{"formula": "amorphous SiO2 surface with a free OH density of 1.4 nm⁻²", "case": "one impact of a neutral 5 eV F atom, incident along the normal, on a line that passes 0.34 Å from O 0.6 Å below the top and 1.46 Å from Si 1.2 Å below the top, slab at 0 K", "xc": "RPBE on r2SCAN geometries", "remark": "not checked against measurements; one trajectory, not a mean; a learned potential made the glass", "net reaction energy of the F impact, relaxed slab with F and all ejecta at rest, against the untouched slab and free projectile [eV]": -2.18}
{"formula": "bare (100) face of Si with tilted dimers in p(2×2) periodicity", "case": "one impact of a neutral 25 eV Xe atom, incident along the normal, on a line that passes 1.79 Å from Si at the top and 0.84 Å from Si 1.4 Å below the top, slab at 0 K", "xc": "r2SCAN+rVV10 on r2SCAN geometries", "remark": "not checked against measurements; a longer run might end differently; not converged with the k-mesh; one trajectory, not a mean", "energy of the relaxed post-impact slab and all outgoing species at rest, relative to the initial slab plus the isolated projectile [eV]": 5.28}